First-principles data

Task: estimate the r2SCAN+rVV10 result for the reaction O-H* + Si2Cl6 → O-Si(SiCl3)Cl2* + HCl (first ligand exchange; SiCl3 = trichlorosilyl) on OH-terminated α-cristobalite SiO₂(101), 4.9 single SiOH/nm² (surface cell area 1.63 nm²) (remark: this method missed its lab check on barriers).
Answer: ΔE‡ (from the adsorbed state) 0.73 eV, apparent activation energy (TS relative to the separated reactants) 0.13 eV, reverse reaction barrier relative to the adsorbed product state 0.89 eV and overall activation energy, largest rise from any state to a later one, with desorption included 0.73 eV

Q: What does ωB97M-V//r2SCAN+rVV10 with a CCSD(T) cluster correction give for the etch step (*Si)SiCl3 → *SiCl + SiCl2(g) (SiCl2 leaving; once the site has reacted with 2 HCl) on Si(100)-(2×1) passivated with one Cl per dimer atom (two per dimer) (surface unit cell of 1.18 nm²) (remark: r2SCAN+rVV10 missed its lab check on barriers; includes the strain of a crowded layer)?
A: The barrier height is 1.93 eV and the activation energy of the reverse reaction, measured from the adsorbed products is 0.94 eV.

Task: estimate the rev-vdW-DF2//r2SCAN+rVV10 result for the reaction N-H* + ZnEt2 → N-ZnEt* + C2H6 (first ligand exchange) on β-Si₃N₄(0001) terminated with 6.0 NH₂ and 6.0 NH groups per nm² (surface cell area 1.50 nm²) (remark: r2SCAN+rVV10 missed its lab check on barriers).
Answer: ΔE‡ (from the adsorbed state) 1.24 eV, apparent activation energy (TS relative to the separated reactants) 0.72 eV, reverse reaction barrier relative to the adsorbed product state 1.78 eV and overall activation energy, largest rise from any state to a later one, with desorption included 1.24 eV

Task: estimate the rev-vdW-DF2//r2SCAN+rVV10 result for the etch step *Hf + *OH + HF(g) → *Hf-F + H2O(g) (HF turning OH into H2O) on amorphous HfO₂ surface with an OH density of 6.7 nm⁻² (surface unit cell of 1.19 nm²) (remark: not checked against measurements; one patch of a glass that a learned potential made; other bonds change too).
Answer: forward barrier measured from an intermediate 0.23 eV, energy of the transition state relative to the isolated reactants -0.75 eV and activation energy of the reverse reaction, measured from the adsorbed products 0.62 eV

Task: estimate the r2SCAN+rVV10 result for the reaction HfCp2Me2 → C12H15Hf* + H* (by C-H scission; HfCp2Me2 = bis(cyclopentadienyl)dimethylhafnium) on bare ruthenium(0001) (1.01 nm² surface unit cell) (remark: this method missed its lab check on barriers; a lower path may exist).
Answer: barrier height measured from the adsorbed state 0.57 eV and apparent barrier (transition state vs. separated reactants) -1.39 eV

Q: What does ωB97M-V//r2SCAN+rVV10 give for the reaction C2H2(g) → C2H2* (addition to dangling bonds; one C atom bonds to the bare site) at a bare Si atom on otherwise H-covered 4H-SiC(0001) (a neighbouring Si bears H, 0.98 nm² cell) (remark: r2SCAN+rVV10 missed its lab check on barriers)?
A: The ΔE‡ (from the adsorbed state) is 0.11 eV, the apparent activation energy (TS relative to the separated reactants) is -0.08 eV, the reverse reaction barrier is 1.22 eV and the overall energy barrier (largest rise from any state to a later one) is 0.11 eV.

Task: estimate the rev-vdW-DF2//r2SCAN+rVV10 result for the reaction C4H9S* + H2O → BuSH + OH* at a full inhibitor layer of butanethiol (bound by BuSH → C4H9S* + ½ H2; 5.6 per nm²) on bare TiN(100) (1.78 nm² cell) (remark: r2SCAN+rVV10 missed its lab check on layers' densities and losses; includes a rearrangement of the surface).
Answer: barrier height measured from the adsorbed state 0.10 eV

Q: What does rev-vdW-DF2//r2SCAN+rVV10 give for the reaction H* + H* → H2(g) (recombinative desorption) at two neighbouring top atoms (Ge-H and Ge-H) on hydrogen-covered silicon (111) surface (surface cell area 1.15 nm²) (remark: r2SCAN+rVV10 missed its lab check on barriers)?
A: The forward activation energy is 1.57 eV, the reverse reaction barrier relative to the adsorbed product state is -0.03 eV and the overall activation energy, largest rise from any state to a later one, with desorption included is 1.66 eV.

Task: estimate the RPBE//r2SCAN+rVV10 result for the etch step *NbBr3 + *Br → NbBr4(g) (the Nb is an adatom, and takes Br from the terrace) on Nb(110) bearing 3.3 terrace Br per nm² (surface unit cell of 1.23 nm²) (remark: not checked against measurements; a higher saddle may lie on the way; other bonds change too).
Answer: barrier height 0.41 eV and activation energy of the reverse reaction, measured from the adsorbed products 0.11 eV

Q: What does HSE06-D3(BJ)//r2SCAN+rVV10 give for the reaction O-H* + SiMe3(NEt2) → O-SiMe3* + HNEt2 (first ligand exchange) on hydroxyl-covered α-Al₂O₃(0001) surface bearing 15.3 bridging OH groups nm⁻² (surface cell area 1.37 nm²) (remark: r2SCAN+rVV10 missed its lab check on barriers)?
A: The ΔE‡ (from the adsorbed state) is 2.16 eV, the apparent activation energy (TS relative to the separated reactants) is 1.26 eV, the reverse reaction barrier relative to the adsorbed product state is 2.46 eV and the overall activation energy, largest rise from any state to a later one, with desorption included is 2.16 eV.

Q: What does RPBE//r2SCAN+rVV10 give for the reaction BH3(g) → BH2* + H* (dissociative adsorption) at the two atoms of one dimer (bare Si and bare Si) on clean (001)-oriented Si₀.₇₅Ge₀.₂₅ surface with a 2×1 surface unit cell (surface cell area 2.41 nm²) (remark: r2SCAN+rVV10 missed its lab check on barriers; one random arrangement of the alloy)?
A: The ΔE‡ (from the adsorbed state) is 0.09 eV, the apparent activation energy (TS relative to the separated reactants) is -1.54 eV and the reverse reaction barrier is 0.03 eV.

Q: What does optB88-vdW//r2SCAN+rVV10 give for the reaction C6H6N* + H2O → aniline + OH* at a full inhibitor layer of aniline (bound by aniline → C6H6N* + ½ H2; 2.0 per nm²) on bare cobalt(0001) (1.47 nm² surface unit cell) (remark: r2SCAN+rVV10 missed its lab check on layers' densities and losses; an unconfirmed saddle; includes a rearrangement of the surface; the reference surface isn't in its lowest form; the saddle covers only part of the step; the top comes before the co-reactant splits)?
A: The barrier height measured from the adsorbed state is 0.01 eV.

Task: estimate the r2SCAN+rVV10 result for the reaction Ru(EtCp)2 → C14H17Ru* + H* (by C-H scission, and then H2O leaves to the gas, taking the surface's OH with it; Ru(EtCp)2 = bis(ethylcyclopentadienyl)ruthenium) on Cu2O(100) with 5.6 bridging OH per nm² (a model of copper's native oxide) (1.43 nm² cell) (remark: this method missed its lab check on barriers).
Answer: barrier height measured from the adsorbed state 1.62 eV and apparent barrier (transition state vs. separated reactants) 0.51 eV

Task: estimate the RPBE//r2SCAN+rVV10 result for the reaction O-H* + TiCl4 → O-TiCl3* + HCl (first ligand exchange) on hydroxylated wurtzite ZnO(10-10), with 3.0 terminal OH, 3.0 bridging OH and 3.0 H2O per nm² (surface cell area 1.34 nm²) (remark: r2SCAN+rVV10 missed its lab check on barriers; a lower path may exist; other bonds change too).
Answer: ΔE‡ (from the adsorbed state) 0.71 eV, apparent activation energy (TS relative to the separated reactants) 0.86 eV, reverse reaction barrier relative to the adsorbed product state 0.55 eV and overall activation energy, largest rise from any state to a later one, with desorption included 0.86 eV

Q: What does r2SCAN+rVV10 give for the reaction SiH4(g) → SiH3* + H* (dissociative adsorption) at the two atoms of one dimer (bare Ge and bare Ge) on clean Ge(001)-2×1 with +1.5% in-plane biaxial strain (surface cell area 2.64 nm²) (remark: this method missed its lab check on barriers)?
A: The ΔE‡ (from the adsorbed state) is 0.53 eV, the apparent activation energy (TS relative to the separated reactants) is 0.16 eV, the reverse reaction barrier is 1.71 eV and the overall energy barrier (largest rise from any state to a later one) is 0.53 eV.

Q: What does RPBE//r2SCAN+rVV10 give for the reaction Et2S → C2H5S* + C2H5* (Et2S = diethyl sulfide) on bare Mo(110) (1.12 nm² cell) (remark: r2SCAN+rVV10 missed its lab check on barriers)?
A: The barrier height measured from the adsorbed state is 0.94 eV and the apparent barrier (transition state vs. separated reactants) is -0.04 eV.